compound	space group	case	method	remark	result	observed
Cd4As2S	P3m1	-3% biaxial strain in the (0001) plane, other dimensions held	PBE	-	density of states within about 0.2 eV of the Fermi energy 0.098 states/eV per atom; total energy per atom referenced to zero strain 17.33 meV atom⁻¹; mean in-plane stress σ_∥ (positive = tensile) -3.268 GPa	-
VN	P63/mmc	-2% biaxial strain in the (0001) plane	LDA	-	density of states within about 0.2 eV of the Fermi energy 0.358 states/eV per atom; ⟨v_F⟩ 3.113 10⁵ m/s; total energy per atom referenced to zero strain 14.69 meV atom⁻¹; mean in-plane stress σ_∥ (positive = tensile) -15.66 GPa	-
rock-salt SnSb	Fm-3m	-	LDA (VWN)	-	density of states within about 0.2 eV of the Fermi energy 0.451 states/eV per atom; ⟨v_F⟩ 13.49 10⁵ m/s	-
Ba2Pd4PAs3	P4mm, tetragonal	(110)-plane biaxial strain: -1%	PBE	doubtful	density of states within about 0.2 eV of the Fermi energy 0.404 states/eV per atom; total energy per atom referenced to zero strain 1.127 meV atom⁻¹	-
L12 Ni3Mn	Pm-3m	-1% biaxial strain in the (111) plane	PBE	-	density of states within about 0.2 eV of the Fermi energy 1.060 states/eV per atom; spin polarization ratio near the Fermi energy 11.80 %; highest spin moment of any atom 2.993 μB	unstrained Ni3Mn (Pm-3m): ordered moment = 3.2 μB (for Mn, ordered alloy)
RuNiAl3	I4mm, tetragonal	P = 2.5 GPa	PBE	-	density of states within about 0.2 eV of the Fermi energy 0.318 states/eV per atom	-
α-ditungsten carbide	P-3m1, trigonal	-	WC	-	density of states within about 0.2 eV of the Fermi energy 0.467 states/eV per atom; ⟨v_F⟩ 6.886 10⁵ m/s	-
FeGa2Te4	P-42m, tetragonal	(001)-plane biaxial strain: +3%	PBEsol	not the ground state	density of states within about 0.2 eV of the Fermi energy 0.475 states/eV per atom; spin polarization ratio near the Fermi energy -64.73 %; highest spin moment of any atom 3.032 μB; total energy per atom referenced to zero strain 7.861 meV atom⁻¹; mean in-plane stress σ_∥ (positive = tensile) 1.397 GPa	-
Nb3RuN4	P3m1, trigonal	(0001)-plane biaxial strain: +0.75%	PBE	-	density of states within about 0.2 eV of the Fermi energy 0.442 states/eV per atom	-
Ni6BSi2	P-62m	+1.6% uniaxial strain along [0001]	r2SCAN	-	density of states within about 0.2 eV of the Fermi energy 0.409 states/eV per atom	-
AuIn2Sn2Sb	R3m, rhombohedral	(0001)-plane biaxial strain: +2.4%	rev-vdW-DF2	-	density of states within about 0.2 eV of the Fermi energy 0.489 states/eV per atom; mean in-plane stress σ_∥ (positive = tensile) 0.632 GPa	-
LiCu5	P6/mmm, hexagonal	-	PBEsol	-	density of states within about 0.2 eV of the Fermi energy 0.297 states/eV per atom	-